Relaxed structures from a DFT study of F on O's site next to Nb on Zr's site in ZrO2 (P21/c); on the O site with 3 Zr at a mean 2.09 Å

They can include metastable forms, forms that only their symmetry keeps from distorting, and reference structures, such as a clean host or a free molecule. Many lattices were held, and may come from another functional. Learned potentials proposed many of the starting structures, and made any amorphous part.

A supercell with the defect (1 F, 1 Nb, 95 O and 47 Zr atoms, net moment 2 μB), relaxed in HSE06:
144
Lattice="-4.2917 -10.4497 -5.2508 4.2917 -10.4497 5.2508 -11.1685 5.2249 5.2802" pbc="T T T"
Zr -3.4 -10.224 -3.742
O -4.956 -9.12 -2.731
O -4.496 -11.806 -2.492
O -4.499 -6.579 -2.5
O -2.618 -14.775 -1.835
O -7.773 -9.565 -1.828
O -2.618 -9.544 -1.846
O -2.624 -4.288 -1.838
Zr -6.06 -10.67 -1.516
Zr -6.088 -5.484 -1.528
Zr -3.806 -13.289 -1.079
Zr -8.979 -8.071 -1.085
Zr -3.815 -8.063 -1.093
O -2.102 -17.377 -0.781
O -7.253 -12.163 -0.785
O -2.107 -12.155 -0.779
O -7.265 -6.96 -0.777
O -12.422 -6.928 -0.765
O -2.112 -6.928 -0.78
O -0.22 -19.569 -0.078
O -5.375 -14.41 -0.116
O -0.231 -14.392 -0.121
O -10.543 -9.181 -0.104
O -5.38 -9.185 -0.11
O -0.224 -9.17 -0.126
O -10.527 -3.956 -0.106
O -5.399 -3.974 -0.123
O -0.257 -3.936 -0.12
O -4.926 -11.72 0.137
O -10.084 -6.5 0.145
O -4.932 -6.499 0.131
O -3.045 -13.961 0.801
O -8.203 -8.744 0.803
O -3.045 -8.739 0.796
O -13.33 -3.536 0.806
O -8.202 -3.51 0.808
O -3.046 -3.497 0.763
Zr -1.325 -18.077 1.096
Zr -6.495 -12.841 1.113
Zr -1.338 -12.832 1.098
Zr -11.658 -7.61 1.123
Zr -6.493 -7.621 1.117
Zr -1.332 -7.621 1.104
Zr -11.647 -2.388 1.124
Zr -6.507 -2.382 1.127
Zr -1.307 -2.424 1.165
Zr -4.25 -15.459 1.536
Zr 0.911 -15.448 1.518
Zr -4.247 -10.229 1.539
Zr 0.931 -10.227 1.542
Zr -9.401 -5.005 1.543
Zr -4.234 -5.007 1.536
Zr 0.921 -5.008 1.523
Zr -4.239 0.216 1.533
Zr -9.402 -10.227 1.551
O -2.546 -16.579 1.846
O -2.533 -11.346 1.845
O -2.531 -6.123 1.843
O -2.527 -0.916 1.82
O -7.692 -11.352 1.857
O -12.859 -6.13 1.865
O -7.692 -6.129 1.851
O -7.698 -0.894 1.854
O -5.804 -14.328 2.514
O -0.679 -14.348 2.511
O -10.966 -9.1 2.527
O -5.809 -9.105 2.519
O -0.654 -9.121 2.503
O -10.962 -3.881 2.525
O -5.801 -3.881 2.506
O -0.656 -3.882 2.512
O -5.811 1.339 2.516
O -5.353 -17.023 2.769
O -10.512 -11.783 2.775
O -5.358 -11.79 2.768
O -0.205 -11.819 2.764
O -10.519 -6.56 2.774
O -5.352 -6.566 2.753
O -0.205 -6.573 2.754
O -10.52 -1.338 2.778
O -5.367 -1.34 2.763
O -8.608 -14.762 3.416
O -3.486 -14.785 3.433
O -3.479 -9.555 3.429
O -8.629 -9.541 3.432
O 1.689 -9.533 3.41
O -8.627 -4.319 3.427
O -3.467 -4.322 3.412
O -8.644 0.909 3.437
Zr -6.923 -15.896 3.741
Zr -6.929 -10.676 3.749
Zr -1.771 -10.668 3.734
Zr -1.768 -5.463 3.743
Zr -6.919 -5.446 3.738
Zr -6.933 -0.214 3.745
Zr -12.07 -10.67 3.76
Zr -12.079 -5.438 3.751
Zr -12.084 -0.217 3.758
Zr 0.365 -13.347 4.141
Zr -9.833 -13.302 4.178
Zr -4.677 -13.285 4.165
Zr -9.828 -8.053 4.177
Zr -4.681 -8.06 4.166
Zr 0.497 -8.075 4.154
Zr -9.828 -2.837 4.172
Zr -4.672 -2.835 4.161
Zr -9.853 2.417 4.164
O -8.127 -12.154 4.496
O -2.959 -12.169 4.475
F 2.121 -12.156 4.459
O -8.127 -6.923 4.491
O -2.966 -6.946 4.467
O -8.125 -1.706 4.483
O -6.242 -9.182 5.149
O -1.085 -9.194 5.138
O -6.235 -3.954 5.137
O -10.936 -11.697 5.403
O -5.789 -11.72 5.399
O -0.628 -11.741 5.382
O -10.941 -6.486 5.409
O -5.784 -6.493 5.365
O -0.64 -6.497 5.388
O -10.942 -1.26 5.403
O -5.787 -1.267 5.391
O -11 3.944 5.391
O -3.899 -3.511 6.038
O -9.059 -8.744 6.057
O -3.912 -8.734 6.057
O 1.239 -8.733 6.054
O -9.048 -3.525 6.055
O -9.079 1.718 6.063
Zr -7.345 -7.607 6.377
Zr -2.196 -7.62 6.365
Zr -7.344 -2.383 6.369
Zr -5.116 -10.218 6.801
Zr -5.098 -5.012 6.79
O -8.563 -11.352 7.127
O -8.548 -6.155 7.146
O -3.37 -6.111 7.087
O -8.55 -0.899 7.113
O -6.691 -9.107 7.784
O -6.65 -3.853 7.763
O -6.125 -6.578 7.963
Nb -7.691 -5.37 8.927
